Calculated properties

| crystal | symmetry | system | method | result |
|---|---|---|---|---|
| MgNiO2 | P4/mmm | - | HSE06 hybrid DFT | largest on-site spin moment 1.745 μ_B |
| CrB | Cmcm | +3% shear strain between [001] and [100] | optB88-vdW | DOS within ~0.2 eV of EF 0.660 states/eV per atom; mean Fermi speed 3.404 10⁵ m/s |